Simulation summary

Formula & Space group & System & Theory & Remark & Result \\
\hline
amorphous In-Ga-O with In:Ga = 3:1 & - & In atom (bonded to 5 O; 2.70 Å from the defect) at interstitial H (charge -1; as a hydroxyl; nearest metals In at 2.7 Å, In at 2.7 Å, In at 2.7 Å, Ga at 2.8 Å and In at 3.2 Å) & r2SCAN & such values missed their lab check, which had only other elements; a learned potential made the glass; metals trap two of the electrons, and in HSE06 such forms are almost never as stable as charge +1; includes a lasting rearrangement of the glass & nuclear quadrupole interaction constant C_Q(¹¹⁵In) 131 MHz; asymmetry η_Q of the quadrupole coupling tensor 0.71 \\
a free-standing (-111) film of 5 cation layers cut from monoclinic (P21/c) HfO2 & - & at +1.5% biaxial strain, bare & r²SCAN+rVV10 & not checked against measurements & mean cation–O bond length for 2-coordinate O at the surface 1.98 Å; mean QTAIM charge of surface O with 2 nearest-neighbour cations -1.21 e; mean cation–O bond length for 3-coordinate O at the surface 2.16 Å; mean QTAIM charge of surface O with 3 nearest-neighbour cations -1.34 e; mean cation–O bond length for 4-coordinate O at the surface 2.20 Å; mean QTAIM charge of surface O with 4 nearest-neighbour cations -1.36 e \\
CH3CH2C* → CH3CHC* + H* on N/Ti-terminated TiN(100) & - & - & harmonic transition-state theory on rev-vdW-DF2 & this method missed its lab check on barriers & 200 °C forward rate constant, log10(k/s⁻¹) 4.0; 300 °C forward rate constant, log10(k/s⁻¹) 5.5; 400 °C forward rate constant, log10(k/s⁻¹) 6.7; log10 of the reverse reaction rate per site in s⁻¹ at unit coverages and 300 °C 8.9 \\
Cu substituting for one Ru atom at a depth of 2.1 Å in Ru(0001) & - & - & RPBE on rescaled rev-vdW-DF2 geometries & the same calculation in rev-vdW-DF2 missed its lab check on pure metals & E_sub (Cu replacing Ru, solid Cu and Ru as references) 0.90 eV; impurity segregation energy, E(this site) − E(same site type 4.2 Å deep) 0.12 eV \\
non-crystalline SiO2 with 4.1 surface OH groups per square nanometer & - & reaction OH* + EtOH → OEt* + H2O (EtOH = ethanol), 1.45 nm² periodic slab model & rev-vdW-DF2//r²SCAN+rVV10 & r2SCAN+rVV10 missed its lab check on barriers; a higher saddle may lie on the way; one patch of a glass that a learned potential made; the saddle covers only part of the step; the slab has a lower form & activation barrier relative to the adsorbed state 1.33 eV; transition-state energy relative to the separated reactants 0.36 eV \\
substitutional I at a lattice site 0.7 Å below the stepped Rh(211) surface & - & iodine relaxes away from the ideal site & BEEF-vdW on rescaled rev-vdW-DF2 geometries & the same calculation in rev-vdW-DF2 missed its lab check on pure metals; metastable, as the impurity lies lower away from the site & I-for-Rh substitutional energy with μ(I) = E(HI, gas) − ½E(H2, gas) and μ(Rh) = E(solid Rh) per atom -1.04 eV; impurity segregation energy, E(this site) − E(same site type 4.5 Å deep) -3.41 eV \\
TiN(001)/amorphous ZrO2/TiN(001) with an excess of 5.2 O atoms nm⁻² & - & O atom (bonded to 2 Ti at 1.88 to 2.13 Å and 2 Zr at 2.31 to 2.68 Å; 1.8 Å into the amorphous ZrO2 from the electrode's outer plane) in a stack & r²SCAN ΔSCF & atoms' shifts narrowly missed their lab check; one small model of the interface; the shift's zero is unsure by a few tenths of an eV & O 1s peak shift toward higher binding energy from the average position in a-ZrO2 at 3 to 5.5 Å from the metal surface -0.66 eV \\
bare Mo(110) & - & reaction MoO2Cl2 → MoOCl2* + O* at a full inhibitor layer of aniline (bound by aniline → C6H6N* + ½ H2; 2.6 per nm²), 1.54 nm² cell & optB88-vdW//r²SCAN+rVV10 & not checked against measurements; the inhibitors move aside, over an unknown barrier & transition-state energy relative to the separated reactants -0.57 eV; shift of the transition-state energy by the inhibitor, inhibited less uninhibited surface, each at its best site 4.06 eV; energy change of reaction from isolated reactants to adsorbed products -0.68 eV \\
non-crystalline Al2O3 carrying 7.2 OH per nm² of surface & - & Al atom (bonded to 2 C and Cl, and to O of the surface) of intact adsorbed AlMe2Cl, adsorption density 0.90 nm⁻² & PBEsol ΔSCF on r²SCAN+rVV10 geometries & not checked against measurements; one small patch, and a learned potential made the glass; the surface is metastable, as it has a lower form; a bond of the surface opens & ΔBE(Al 2p3/2) vs. Al bonded to 2 C and Cl in AlMe2Cl(g) -2.05 eV \\
gaseous TaCl(NMe2) & - & name: chloro(dimethylamido)tantalum & binary-encounter-Bethe (BEB) theory on Hartree-Fock orbitals with an ωB97M-V threshold & not checked against measurements; Hartree-Fock's electronic state may differ from DFT's; a ground state's spin is unsure; spin-contaminated & peak total electron-impact ionisation cross-section 16.0 Å²; electron energy E_max at peak ionization cross section 70 eV \\
gas-phase dissociative ionization e⁻ + Ga(NHMe)3 → Ga(NHMe)2⁺ + NHMe + 2 e⁻ & - & - & B2GP-PLYP-D3(BJ)//ωB97X-D3(BJ) & not checked against measurements & reaction threshold energy from thermochemistry at 0 K 9.80 eV \\
Cu2O(100) with 5.6 bridging OH per 100 Å² (model for the native oxide on copper) & - & WCl5 adsorbed, in-plane cell area 1.43 nm², pressure of the gas 10 Pa & transition-state theory on optB88-vdW//r²SCAN+rVV10 & not checked against measurements; a lower, reacted state exists; an electron probably moves on adsorption; includes a rearrangement of the surface & log10 of the fractional coverage of physisorbed or chemisorbed intact molecules in equilibrium with the gas at 250 °C, not counting reactions 0.0 \\
In-Ga-Zn oxide (amorphous, 2:1:1 metal atomic ratio) & - & O atom (bonded to 2 In and 1 Ga; 3.55 Å from the defect) at an O vacancy holding one H (charge +1; as H on metal; the missing O was bonded to 4 In; nearest metals In at 2.0 Å, In at 2.3 Å, In at 2.5 Å, In at 2.7 Å and In at 3.6 Å) & r2SCAN & not checked against measurements; a learned potential made the glass; without the cell's charged background, about 0.2 eV higher per unit of positive charge; with the core hole its sign may differ & initial-state O 1s core-level binding energy shift relative to the O average in the defect-free film -0.15 eV; initial-state oxygen 1s core-electron binding energy minus that of the same atom without the defect 0.05 eV \\
Cu2GeS3 & Imm2, #44 & r2SCAN-optimized geometry with lattice parameters a < c < b & r²SCAN + Boltzmann transport with a constant relaxation time & this method missed its lab check on Hall coefficients for a constant mean free path; its Fermi surface is small, so slight doping could change this greatly; it has a gap, or nearly one, in some functional, so may be no metal; a component's sign depends on the scattering that is assumed; so anisotropic that a polycrystal's value can lie far from the mean & ordinary low-field Hall coefficient R_H for B ∥ a at 295 K (negative for electrons) -1410 ×10⁻¹⁰ m³/C; ordinary low-field Hall coefficient R_H for B ∥ b at 295 K (negative for electrons) -307 ×10⁻¹⁰ m³/C; low-field ordinary Hall coefficient R_H at 295 K for B ∥ c -1240 ×10⁻¹⁰ m³/C; direction-averaged initial slope dρ_H/dB of the ordinary Hall resistivity at 295 K (negative if electron-like) -984 ×10⁻¹⁰ m³/C \\
In-Ga-Zn oxide (amorphous, 4:2:3 metal atomic ratio) & - & Zn atom (bonded to 4 O; 3.57 Å from the defect) at interstitial H (charge +1; as a hydroxyl; nearest metals Ga at 2.4 Å, Zn at 2.5 Å, In at 2.5 Å, Zn at 2.7 Å and In at 2.7 Å) & r2SCAN & such values missed their lab check; a learned potential made the glass & nuclear quadrupole coupling constant C_Q of ⁶⁷Zn 31.4 MHz; asymmetry η_Q of the quadrupole coupling tensor 0.13 \\
InGaZnO4 (amorphous, low density, 5.24 g/cm³) & - & Ga atom (bonded to 4 O; 3.33 Å from the defect) at an O vacancy holding one H (charge +1; as H on metal; the missing O was bonded to 1 In, 1 Ga and 1 Zn; nearest metals Zn at 1.8 Å, In at 2.0 Å, Ga at 2.8 Å, Zn at 3.0 Å and Zn at 3.3 Å) & r2SCAN & not checked against measurements; a learned potential made the glass; the structure isn't a minimum in HSE06; without the cell's charged background, about 0.2 eV higher per unit of positive charge; with the core hole its sign may differ & initial-state Ga 1s core-level binding energy shift relative to the Ga average in the defect-free film -0.27 eV; initial-state gallium 1s core-electron binding energy minus that of the same atom without the defect 0.02 eV \\
gas-phase dissociative electron attachment e⁻ + Mo(NtBu)(OH)2 → Mo(NtBu)(OH)⁻ + OH & - & - & B2GP-PLYP-D3(BJ)//ωB97X-D3(BJ) & not checked against measurements; a ground state's spin is unsure; spin-contaminated & reaction threshold energy from thermochemistry at 0 K 3.49 eV \\
bare InP(110) & - & Ga atom (in C2H6Ga; bonded to 2 C, and to P of the surface) of reacted GaMe3 (split into C2H6Ga (on P) and CH3 (on In)), coverage 0.68 per nm² & HSE06 ΔSCF on r²SCAN+rVV10 geometries & its lab check passed, but had no case like this; its calibration, in a metal, may not carry over; other products may be lower & Ga 2p3/2 BE (vs. E_vac of the adsorbate-free surface, one-point calibration to experiment) 1122.44 eV \\
β-Si3N4(10-10) slab whose bare face has undergone 3.0 (2 N → 3 O) substitutions per nm² & - & reaction 2 N(surface) + 3/2 O2(g) → 3 O(surface) + N2(g), in-plane supercell area: 1.32 nm2 & RPBE//r²SCAN+rVV10 & not checked against measurements; a rebuilt layer, which a real surface needn't reach; this coverage is unstable against its neighbours, or a lower structure was missed & mean reaction energy between zero coverage and this coverage -11.22 eV \\
pseudomorphic Ta on Pt(100) & - & - & rev-vdW-DF2 & the same calculation in r2SCAN+rVV10 missed its lab check on wetting & energy per atom to add ML 1, referenced to strain-free bulk metal (negative if wetting) -0.23 eV; energy cost per atom of growing monolayer 2 from strain-free bulk metal -0.33 eV; energy cost per atom of growing monolayer 3 from strain-free bulk metal 0.30 eV; γ(1 ML/substrate) − γ(bare substrate), with μ_metal = E_bulk -0.47 J/m^2; per-atom atomization energy of the first adsorbed monolayer, to free atoms and the bare substrate 8.49 eV; overlayer-to-subsurface energy difference per atom, E_sub − E_surf, for the first ML capped by one substrate layer -1.83 eV \\
antiparallel bilayer of CdI2-type CaCl2 on InSe in AbbA BaC stacking & - & bottom-up stacking notation, uppercase anions, strained into a commensurate 1×1 cell & HSE06-D3(BJ) on r²SCAN+rVV10 geometries & not checked against measurements & potential step (top vacuum minus bottom vacuum) 35.4 mV \\
Si(100) slab with HBr uptake of 1.7 molecules per square nanometre, built from the bare p(2×2) surface with buckled dimers & - & removal of one surface atom as SiBr2(g), in-plane supercell area: 1.18 nm2 & r²SCAN+rVV10 & not checked against measurements; an upper bound & removal energy of the most easily removed site found, with surface species providing any ligands 5.72 eV \\
Hf(NEtMe)4 adsorbed on fluorinated monoclinic ZrO2(-111), with 18.0 F per nm² & - & undissociated, 0.75 molecules/nm² & r²SCAN+rVV10 & partly dissociated, with a bond stretched by over 18%; the surface is metastable, as it has a lower form; a bond of the surface opens & adsorbate net charge from Bader analysis 0.37 e; adsorbate-induced shift of the vacuum level -1.67 eV \\
gaseous SiCl3(OPh) & - & name: trichloro(phenoxy)silane & binary-encounter-Bethe (BEB) theory on Hartree-Fock orbitals with an ωB97M-V threshold & not checked against measurements & 10 eV total electron ionisation (EI) cross-section 0.217 Å²; 12 eV total electron ionisation (EI) cross-section 0.881 Å²; 15 eV total electron ionisation (EI) cross-section 2.72 Å²; 20 eV total electron ionisation (EI) cross-section 7.73 Å²; 30 eV total electron ionisation (EI) cross-section 15.5 Å²; 50 eV total electron ionisation (EI) cross-section 22.3 Å² \\
clean Cu(111) & - & reaction HfCp(NMe2)3 → C11H22HfN3* + H* (by C-H scission; HfCp(NMe2)3 = (cyclopentadienyl)tris(dimethylamido)hafnium) at a full inhibitor layer of ethanol (bound by EtOH → C2H5O* + ½ H2; 4.7 per nm²), 1.48 nm² periodic slab model & r²SCAN+rVV10 & not checked against measurements; a product has no bond to the surface, and might desorb; the inhibitors move aside, over an unknown barrier & energy change of reaction from isolated reactants to adsorbed products 0.61 eV \\
hexagonal BN & - & B-site vacancy, at the measured lattice, charge -1, spin 1, about D3h symmetry, nucleus: B with 3 N at 1.44 to 1.45 Å, 3.3 Å from the atom with the most spin, mean of 6 alike & HSE06 & - & boron-11 quadrupole coupling constant (QCC) 3.73 MHz; asymmetry of the EFG tensor 0.03; N↑ − N↓ in the atom's Voronoi cell -0.001 electrons \\
P4mm PbTiO3(001) ferroelectric capacitor with RuO2-terminated SrRuO3(001) top and bottom electrodes in short circuit & - & monodomain ferroelectric of 17 cation planes with PbO terminations, biaxially strained by -2%, cubic-perovskite-type SrRuO3 epitaxially strained to it, atomically sharp interfaces, planes counted from the interface with negative bound polarization charge & r²SCAN+rVV10 & not checked against measurements & DOS at the Fermi level in cation layer 7 3.2e-07 per eV per cation; DOS at the Fermi level in cation layer 8 2.9e-07 per eV per cation; DOS at the Fermi level in cation layer 9 1.3e-06 per eV per cation; DOS at the Fermi level in cation layer 10 2e-06 per eV per cation; DOS at the Fermi level in cation layer 11 1.5e-05 per eV per cation; DOS at the Fermi level in cation layer 12 6.8e-05 per eV per cation \\
gaseous OsF5 & - & name: osmium pentafluoride & PBE0-D3(BJ)//ωB97X-D3(BJ) & not checked against measurements & VIE 11.77 eV; adiabatic ionization potential 11.09 eV; vertical electron affinity 3.39 eV; adiabatic electron affinity 3.95 eV; anion vertical detachment energy 4.81 eV \\
I atom transfer from adsorbed SiClI2 to the Si-terminated CoSi2(111) surface, leaving SiClI* & - & - & harmonic transition-state theory on rev-vdW-DF2 & this method missed its lab check on barriers & 200 °C forward rate constant, log10(k/s⁻¹) 12.2; 300 °C forward rate constant, log10(k/s⁻¹) 12.2; 400 °C forward rate constant, log10(k/s⁻¹) 12.2; log10 of the reverse reaction rate per site in s⁻¹ at unit coverages and 300 °C 8.4 \\
Si4O5N2 in non-crystalline form & - & one NH3 molecule & transition-state theory on r²SCAN on r²SCAN+rVV10 geometries & not checked against measurements; a learned potential made the glass; may hold only below about 10^-3 Pa; uncertain by an order of magnitude or more; a real film may be far more permeable; in some cells a lower path may be missing, or one of the path's saddles is unconfirmed, so the barrier may be too low & decadic logarithm of the gas permeability coefficient in mol/(m s Pa), low-concentration limit, 25 °C, median of 5 model cells -38.2 \\
gas-phase reaction Te(OEt)2 + NH3 → Te(NH2)(OEt) + EtOH & - & - & transition-state theory on CCSD(T)//PBE0-D3(BJ) & not checked against measurements; the barrier from the reactants' complex may be much higher & log10 of the rate per molecule in s⁻¹ at a co-reactant partial pressure of 100 Pa and 200 °C -6.4; log10 of the rate per molecule in s⁻¹ at a co-reactant partial pressure of 100 Pa and 300 °C -4.8; log10 of the rate per molecule in s⁻¹ at a co-reactant partial pressure of 100 Pa and 400 °C -3.7 \\
the gas-phase dissociative ionization e⁻ + RhOCl2 → RhCl2⁺ + O + 2 e⁻ & - & - & ωB97M-V//ωB97X-D3(BJ) & not checked against measurements; a ground state's spin is unsure & reaction threshold energy from thermochemistry at 0 K 13.46 eV \\